## Sc-Ag compound Sc₃Ag (Immm)
r²SCAN results
permittivity at 633 nm (ε1): -1.5
permittivity at 633 nm (ε2): 15

## titanium lead oxide Ti₆Pb₂O (P3̄m1)
r²SCAN results
permittivity at 633 nm (ε1): 1.3
permittivity at 633 nm (ε2): 18

## La2AgGa (P4/mmm)
r²SCAN results
permittivity at 633 nm (ε1): -7.5
permittivity at 633 nm (ε2): 21

## Y4Pt2Zn (R-3m)
r²SCAN results
permittivity at 633 nm (ε1): -5.7
permittivity at 633 nm (ε2): 9.2

## Ca-Mg-Rh compound CaMg₉Rh₂ (I4₁/amd)
r²SCAN results
permittivity at 633 nm (ε1): -12
permittivity at 633 nm (ε2): 15

## strontium yttrium platinum silicide SrYPt₄Si₄ (P4mm)
r²SCAN results
permittivity at 633 nm (ε1): -5.9
permittivity at 633 nm (ε2): 10

## Mg-Pt-Zn compound MgPt₃Zn₂ (Cmmm)
r²SCAN results
permittivity at 633 nm (ε1): -6.4
permittivity at 633 nm (ε2): 16

## Ti3Pd4 (R-3)
r²SCAN results
permittivity at 633 nm (ε1): 4.2
permittivity at 633 nm (ε2): 19

## titanium vanadium gallium carbide TiVGaC (P3̄m1)
r²SCAN results
permittivity at 633 nm (ε1): 6.7
permittivity at 633 nm (ε2): 23

## Y-Pt-Zn-Sn compound Y₂Pt₃ZnSn₄ (P4̄m2)
r²SCAN results
permittivity at 633 nm (ε1): 4.2
permittivity at 633 nm (ε2): 17

## molybdenum aluminum carbide Mo₂AlC (R3m)
r²SCAN results
permittivity at 633 nm (ε1): 2.7
permittivity at 633 nm (ε2): 16

## Pd-Ag compound Pd₄Ag₃ (I4/mmm)
r²SCAN results
permittivity at 633 nm (ε1): -9.1
permittivity at 633 nm (ε2): 17

## strontium palladium platinum germanide SrPdPtGe₂ (I4̄m2)
r²SCAN results
permittivity at 633 nm (ε1): -2.1
permittivity at 633 nm (ε2): 9.1

## magnesium gold antimonide MgAu₆Sb (P4/mmm)
r²SCAN results
permittivity at 633 nm (ε1): -17
permittivity at 633 nm (ε2): 17

## Ca-Rh-Au compound Ca₈RhAu₂ (C2/m)
r²SCAN results
permittivity at 633 nm (ε1): -7.6
permittivity at 633 nm (ε2): 8.4

## C14 Laves phase Mn₂Th (P6₃/mmc)
r²SCAN results
permittivity at 633 nm (ε1): -7.6
permittivity at 633 nm (ε2): 27

## Zr-Ni-Au-Al compound Zr₃NiAu₂Al₃ (P6̄2m)
r²SCAN results
permittivity at 633 nm (ε1): 2.6
permittivity at 633 nm (ε2): 24

## Pd2RhTe2 (Ibam)
r²SCAN results
permittivity at 633 nm (ε1): -0.22
permittivity at 633 nm (ε2): 23

## La12ZnAl3 (P4/mmm)
r²SCAN results
permittivity at 633 nm (ε1): -16
permittivity at 633 nm (ε2): 30

## Ti-Ta-Al compound TiTaAl₆ (P4/mmm)
r²SCAN results
permittivity at 633 nm (ε1): 16
permittivity at 633 nm (ε2): 24

## Y4GeS3 (I4/mmm)
r²SCAN results
permittivity at 633 nm (ε1): 3.2
permittivity at 633 nm (ε2): 5.0

## La-Pd-Pt compound LaPdPt₂ (P4/mmm)
r²SCAN results
permittivity at 633 nm (ε1): 15
permittivity at 633 nm (ε2): 22

## hafnium aluminum germanide Hf₂AlGe₃ (Amm2)
r²SCAN results
permittivity at 633 nm (ε1): 10
permittivity at 633 nm (ε2): 22

## Nb-Ni-Cu compound NbNi₆Cu (P6̄m2)
r²SCAN results
permittivity at 633 nm (ε1): -0.91
permittivity at 633 nm (ε2): 31